Calculated properties

compound, system, theory, remark, result
otherwise hydrogen-terminated Si(001) 2x1 surface with rebonded SB-type steps, "reaction BH3(g) → BH2* + H* (dissociative adsorption) at the two atoms of the upper terrace's last dimer (bare Si and bare Si), surface supercell of 4.73 nm²", RPBE//r2SCAN+rVV10, not checked against measurements, "binding energy before reaction (negative if bound) -1.80 eV; overall reaction energy, from the separated reactants to the product -1.77 eV"
"OH-terminated a-SiO2, 4.1 OH/nm²", "etch step (*O)3Si(OH) + HF(g) → (*O)3SiF + H2O(g) (HF replacing OH), Si site with initial Si–O bond lengths of 1.59, 1.61, 1.64 and 1.65 Å, cell area 1.45 nm²", HSE06-D3(BJ)//r2SCAN+rVV10, "not checked against measurements; one patch of a glass that a learned potential made; one site of one small amorphous model; the surface is metastable, as it has a lower form", "initial-state adsorption energy E_ads (negative values indicate binding) -0.69 eV; overall reaction energy, separated reactants to separated products -0.07 eV; reaction energy from the separated reactants to the separated products, at the best site found -0.24 eV; energy change from the separated reactants to the products as adsorbed, desorption not included -0.72 eV; desorption energy of the product molecule 0.65 eV"